{"compound": "Mo(110) with one threefold-site O atom per two top-layer Mo atoms (2×1 periodicity)", "system": "C atom (bonded to 3 H and O; C-O 1.40 Å; one of 2 alike) of intact adsorbed Hf(OMe)4, coverage 0.89 × 10¹⁴ cm⁻²", "method": "RPBE ΔSCF on r²SCAN+rVV10 geometries", "remark": "its lab check passed, but had no case like this; the hole is probably overscreened in this small cell", "C 1s binding energy (referenced to the Fermi level, calibrated to one measured line) [eV]": 286.54}
{"compound": "Ru(0001) with one hcp-bound O atom per four top-layer Ru atoms (2×2 periodicity)", "system": "C atom (in C9H15Pt; bonded to H, 2 C and Pt; one of 4 alike) of the adsorbed product of the step Pt(MeCp)Me3 → C9H15Pt* + H* (Pt(MeCp)Me3 dissociates at a C-H bond of the ring's methyl), coverage 0.99 × 10¹⁴ cm⁻²", "method": "r²SCAN ΔSCF on r²SCAN+rVV10 geometries", "remark": "its lab check passed, but had no case like this; the product may have lower forms", "C 1s binding energy (referenced to the Fermi level, calibrated to one measured line) [eV]": 284.56}
{"compound": "bare Si(100) p(2×2) surface with tilted dimers", "system": "C atom (bonded to 3 H and N; one of 6 alike) of intact adsorbed Al(NMe2)3, coverage 0.85 × 10¹⁴ cm⁻²", "method": "r²SCAN ΔSCF on r²SCAN+rVV10 geometries", "remark": "its lab check passed, but had no case like this", "EB(C 1s) (adsorbate-free surface E_vac = 0, calibrated to one experimental line) [eV]": 290.86}
{"compound": "bare monoclinic HfO2(-111)", "system": "C atom (bonded to 2 F and 2 C; one of 4 alike) of intact adsorbed octafluorocyclobutane, coverage 0.76 per nm²", "method": "HSE06 ΔSCF on r²SCAN+rVV10 geometries", "remark": "its lab check passed, but had no case like this", "EB(C 1s) (adsorbate-free surface E_vac = 0, calibrated to one experimental line) [eV]": 297.04}
{"compound": "monoclinic ZrO2(-111) hydroxylated to 4.5 bridged OH groups/nm²", "system": "C atom (in C4H10O3P; bonded to 2 H, C and P) of reacted BuPO3H2 (split into C4H10O3P (on Zr) and H (on O)), coverage 0.75 × 10¹⁴ cm⁻²", "method": "r²SCAN ΔSCF on r²SCAN+rVV10 geometries", "remark": "its lab check passed, but had no case like this; other products may be lower", "EB(C 1s) (adsorbate-free surface E_vac = 0, calibrated to one experimental line) [eV]": 289.84}
{"compound": "α-cristobalite SiO2(101) surface with 4.9 single silanol groups per nm²", "system": "C atom (in C9H17HfN2; bonded to 3 H and N; one of 4 alike) of the adsorbed product of the step O-H* + HfCp(NMe2)3 → O-Hf(C5H5)(NMe2)2* + HNMe2, coverage 0.61 × 10¹⁴ cm⁻²", "method": "PBEsol ΔSCF on r²SCAN+rVV10 geometries", "remark": "its lab check passed, but had no case like this; the product may have lower forms", "EB(C 1s) (adsorbate-free surface E_vac = 0, calibrated to one experimental line) [eV]": 291.08}
{"compound": "bare α-Al2O3(0001)", "system": "C atom (bonded to 3 H and Ga; C-Ga 1.98 Å) of intact adsorbed GaMe3, coverage 0.73 per nm²", "method": "r²SCAN ΔSCF on r²SCAN+rVV10 geometries", "remark": "its lab check passed, but had no case like this; at best metastable, as a reacted form is lower", "EB(C 1s) (adsorbate-free surface E_vac = 0, calibrated to one experimental line) [eV]": 289.13}
{"compound": "gaseous benzenethiol (PhSH)", "system": "C atom (bonded to 2 C and S), free molecule", "method": "r²SCAN ΔSCF on r²SCAN+rVV10 geometries", "C 1s binding energy (referenced to the vacuum level, calibrated to one measured line) [eV]": 291.15, "C 1s chemical shift referenced to the carbon atom bonded to 4 H in the free CH4 molecule [eV]": 0.31, "initial-state term of ΔEB(C 1s) relative to C attached to 4 H in CH4 gas [eV]": 1.92, "C 1s BE shift due to final-state effects, referenced to C with 4 bonded H neighbors in CH4 vapor [eV]": -1.61}
{"compound": "bare (100) face of TiN", "system": "C atom (bonded to 3 H and C; one of 3 alike) of intact adsorbed GaEt3, coverage 0.86 × 10¹⁴ cm⁻²", "method": "r²SCAN ΔSCF on r²SCAN+rVV10 geometries", "remark": "its lab check passed, but had no case like this; the hole is probably overscreened in this small cell", "C 1s binding energy (referenced to the Fermi level, calibrated to one measured line) [eV]": 285.77}
{"compound": "bare amorphous InGaZnO4", "system": "C atom (bonded to H, 2 C and Hf; one of 5 alike) of intact adsorbed HfCp(NMe2)3, coverage 0.86 per nm²", "method": "PBEsol ΔSCF on r²SCAN+rVV10 geometries", "remark": "its lab check passed, but had no case like this; one small patch, and a learned potential made the glass", "EB(C 1s) (adsorbate-free surface E_vac = 0, calibrated to one experimental line) [eV]": 290.76}
{"compound": "clean Ir(111)", "system": "C atom (bonded to H and 2 C, and to Ir of the surface; one of 5 alike) of intact adsorbed aniline, coverage 0.98 × 10¹⁴ cm⁻²", "method": "r²SCAN ΔSCF on r²SCAN+rVV10 geometries", "remark": "its lab check passed, but had no case like this", "C 1s binding energy (referenced to the Fermi level, calibrated to one measured line) [eV]": 284.39}
{"compound": "bare (110) face of GaAs", "system": "C atom (bonded to 3 H and Si; one of 3 alike) of intact adsorbed SiMe3(NMe2), coverage 0.74 × 10¹⁴ cm⁻²", "method": "r²SCAN ΔSCF on r²SCAN+rVV10 geometries", "remark": "its lab check passed, but had no case like this", "EB(C 1s) (adsorbate-free surface E_vac = 0, calibrated to one experimental line) [eV]": 289.58}
{"compound": "gaseous tetrakis(ethylmethylamido)tin (Sn(NEtMe)4)", "system": "C atom (bonded to 3 H and N; one of 4 alike), free molecule", "method": "HSE06 ΔSCF on r²SCAN+rVV10 geometries", "C 1s binding energy (referenced to the vacuum level, calibrated to one measured line) [eV]": 290.86, "C 1s chemical shift referenced to the carbon atom bonded to 4 H in the free CH4 molecule [eV]": 0.02}
{"compound": "clean W(110)", "system": "C atom (bonded to 3 H and Si; one of 3 alike) of intact adsorbed SiMe3Cl, coverage 0.88 × 10¹⁴ cm⁻²", "method": "RPBE ΔSCF on r²SCAN+rVV10 geometries", "remark": "its lab check passed, but had no case like this; at best metastable, as a reacted form is lower", "C 1s binding energy (referenced to the Fermi level, calibrated to one measured line) [eV]": 284.42}
{"compound": "bare (10-10) face of AlN", "system": "C atom (in C2H3O2; bonded to 3 H and C) of reacted acetic acid (split into C2H3O2 (on Al) and H (on N)), coverage 1.08 × 10¹⁴ cm⁻²", "method": "HSE06 ΔSCF on r²SCAN+rVV10 geometries", "remark": "its lab check passed, but had no case like this; other products may be lower", "EB(C 1s) (adsorbate-free surface E_vac = 0, calibrated to one experimental line) [eV]": 290.93}
{"compound": "β-Si3N4 (0001) facet functionalized with NH2 at 6.0/nm² and NH at 6.0/nm²", "system": "C atom (in C5H7O2, which has no bond to the surface; bonded to 3 H and C; one of 2 alike) of reacted acetylacetone (enol) (split into C5H7O2 (with no bond to the surface) and H (on N)), coverage 0.67 × 10¹⁴ cm⁻²", "method": "r²SCAN ΔSCF on r²SCAN+rVV10 geometries", "remark": "its lab check passed, but had no case like this; other products may be lower", "EB(C 1s) (adsorbate-free surface E_vac = 0, calibrated to one experimental line) [eV]": 288.92}
{"compound": "bare RuAl(110)", "system": "C atom (in C4H12N2Si; bonded to 3 H and N; one of 4 alike) of reacted SiH2(NMe2)2 (split into C4H12N2Si (on Al and Ru) and 2 × H (on Ru)), coverage 1.00 per nm²", "method": "r²SCAN ΔSCF on r²SCAN+rVV10 geometries", "remark": "its lab check passed, but had no case like this; other products may be lower; the hole is probably overscreened in this small cell; a charge-transfer final state, so the main line may lie higher", "C 1s binding energy (referenced to the Fermi level, calibrated to one measured line) [eV]": 285.81}
{"compound": "clean C54-TiSi2(001) slab", "system": "C atom (in C8H24N4Ta; bonded to 3 H and N; one of 7 alike) of reacted Ta(NMe2)5 (split into C8H24N4Ta (on Si and Ti) and C2H6N (on Ti)), coverage 0.64 × 10¹⁴ cm⁻²", "method": "PBEsol ΔSCF on r²SCAN+rVV10 geometries", "remark": "its lab check passed, but had no case like this; the thin slab distorts; the surface is metastable, as it has a lower form; other products may be lower", "C 1s binding energy (referenced to the Fermi level, calibrated to one measured line) [eV]": 285.51}